At the DFT-HSE06 level, Rb2Ge2Se5 (space group P21/c) (on the lattice of K2Ge2Se5) shows a mean nearest-neighbour (NN) spacing of 2.548 Å and a mean radius of the first coordination shell around the rubidium site of 3.534 Å. At the rVV10 level, CuCoSe2 (space group #115) (using the MnCoSe2 cell parameters) shows a mean nearest-neighbour (NN) spacing of 2.422 Å and an average Cu-site bond length (8 nearest neighbors) of 2.543 Å. At the DFT-HSE06 level, indium oxide (space group #36) ((001) biaxial strain, ε_∥ = +3%, ε_⊥ = 0) shows a mean nearest-neighbour (NN) spacing of 2.018 Å, a min. O–1NN distance of 1.981 Å and a longest O bond length in the first coordination shell of 2.120 Å. At the DFT-r2SCAN level, MgHg3STe3 (space group #160) (using the MgCd3STe3 cell parameters) shows a mean nearest-neighbour (NN) spacing of 2.713 Å and an average Hg-site bond length (4 nearest neighbors) of 2.758 Å. According to DFT-r2SCAN, TiAu6Sn (space group #12) ((001) biaxial strain, ε_∥ = +2.25%, ε_⊥ = 0) has a mean nearest-neighbour (NN) spacing of 2.866 Å, a min. Au–1NN distance of 2.841 Å and a longest Au bond length in the first coordination shell of 3.214 Å. At the DFT-r2SCAN level, Zr6NiSn2 (space group P-62m) (on the lattice of Zr6NiGa2) shows a mean nearest-neighbour (NN) spacing of 2.771 Å and an average Sn-site bond length (9 nearest neighbors) of 2.956 Å. According to DFT-r2SCAN, 51R-SiC (space group R3m) (+3.6% uniaxial strain along [0001], other dimensions held) has a mean nearest-neighbour (NN) spacing of 1.896 Å, a min. Si–1NN distance of 1.895 Å and a longest Si bond length in the first coordination shell of 1.951 Å. At the DFT-PBEsol level, silver antimony telluride (space group #65) (using the AuSbTe2 cell parameters) shows a mean nearest-neighbour (NN) spacing of 2.909 Å and an average Ag-site bond length (6 nearest neighbors) of 2.914 Å.